According to rev-vdW-DF2, the band of the Ti-N stretch of N bonded to two C and Ti (one mode per cell) at the reacting site after the step Ti(NMe2)4 → Ti(NMe2)3* + NMe2* on bare Ir(111) surface (in-plane cell area of 1.0 nm²) (remark: the product may have lower forms) has a mean length of the stretching bonds of 1.931 Å.